Computed values

At the scalar-relativistic r2SCAN level, a neutral H atom interacting with a neutral Au atom in vacuum (lowest electronic state found, positive if the Au end is positive) shows a μ(R = 0.07 Å) of 0.14 D, a μ(R = 0.1 Å) of 0.14 D, a μ(R = 0.125 Å) of 0.15 D, a μ(R = 0.15 Å) of 0.17 D, a μ(R = 0.2 Å) of 0.20 D and a μ(R = 0.25 Å) of 0.26 D. According to transition-state theory on r2SCAN+rVV10, trimethylaluminium adsorbed on bare Ru(0001) (1.01 nm² cell) has an activation energy of non-dissociative desorption at 250 °C (Arrhenius) of 2.25 eV, a log10 of the pre-exponential factor for molecular desorption in s⁻¹ at 250 °C of 19.2, a base-10 logarithm of the rate constant for desorption of the intact molecule in s⁻¹ at 150 °C of -7.6, a base-10 logarithm of the rate constant for desorption of the intact molecule in s⁻¹ at 250 °C of -2.5, a base-10 logarithm of the rate constant for desorption of the intact molecule in s⁻¹ at 350 °C of 1.0 and a base-10 logarithm of the rate constant for desorption of the intact molecule in s⁻¹ at 450 °C of 3.4. According to LAK, Y3Zn11 (Immm) (r2SCAN structure, axes a < b < c) has a v$_{F}$ (Fermi-surface average) of 5.89 ×10⁵ m/s. According to transition-state theory on rev-vdW-DF2//r2SCAN+rVV10, the reaction HfCp(NMe2)3 → Hf(C5H5)(NMe2)2* + NMe2* (HfCp(NMe2)3 = (cyclopentadienyl)tris(dimethylamido)hafnium) at a full inhibitor layer of iodoethane (bound by EtI → C2H5* + I*; 2.7 per nm²) on clean (111) surface of copper (1.48 nm² cell, gas at 10 Pa) (remark: not checked against measurements; a structure isn't fully relaxed; from a constrained structure, not a true saddle; the final products' energy is unknown; the inhibitors move aside, over an unknown barrier; with estimated vibrations) has a log10 of net reaction events per site per second at 150 °C, disregarding competing reactions of -21.9, a log10 of net reaction events per site per second at 250 °C, disregarding competing reactions of -18.8 and a log10 of net reaction events per site per second at 350 °C, disregarding competing reactions of -16.6. According to r2SCAN-D4//ωB97X-D3(BJ), the gas-phase dissociative ionization e⁻ + Mo(PhEt)(CO)2 → Mo(PhEt)(CO) + CO⁺ + 2 e⁻ (PhEt: ethylbenzene) (remark: not checked against measurements) has a thermochemical threshold at 0 K of 16.22 eV. According to r2SCAN, O at the asymmetric 61.9° grain boundary (1 -5 5)/(-7 -1 1) (Σ17) in fluorite CoSi2 (lowest arrangement found, 3.96 solute atoms per nm²) (remark: not checked against measurements; the solute changed the boundary's structure; a lower structure may exist) has a mean E$_{seg}$ per solute atom (vs. most stable site in bulk CoSi$_{2}$, negative = bound) of -1.83 eV. At the PBEsol level, interstitial P in 4H-SiC (P63mc) (in the lowest form on its migration path) (remark: a rival form or path lies close; not checked against measurements) shows a minimum principal component of the elastic dipole tensor, charge state -1, Fermi level at the valence band maximum (positive for expansion) of 23.7 eV, a middle principal elastic dipole moment at charge -1, Fermi level at VBM (sign convention: positive expands the crystal) of 32.0 eV and a P$_{1}$ in the -1 charge state for E$_{F}$ = E$_{v}$ (elastic dipole principal values ordered P$_{1}$ ≥ P$_{2}$ ≥ P$_{3}$, positive for dilatation of the crystal) of 37.1 eV. At the CCSD(T)//ωB97X-D3(BJ) level, gaseous AlH2(AsH3) (name: (arsine)dihydridoaluminium) (remark: not checked against measurements) shows a vertical ionization energy of 6.69 eV, an adiabatic IP of 5.91 eV, an EA (vertical) of 0.54 eV, an adiabatic electron affinity (AEA) of 0.96 eV and a negative-ion vertical detachment energy of 1.27 eV.